DFT results

(001)-oriented polar orthorhombic Hf<sub>0.5</sub>Zr<sub>0.5</sub>O<sub>2</sub> (space group Pca2_1) between short-circuited (110)-oriented tungsten electrodes, 8-cation-plane ordered-alloy film, bcc W electrodes strained to the film's in-plane lattice, abrupt monodomain model, P referenced to cubic fluorite, top electrode's interfacial plane replaced by Ta | LDA on r²SCAN+rVV10 geometries (remark: not checked against measurements; such voltages were far off in lab checks, mostly with the wrong sign) | built-in bias V<sub>bi</sub> (TE minus BE electron barrier, D = 0): -0.30 V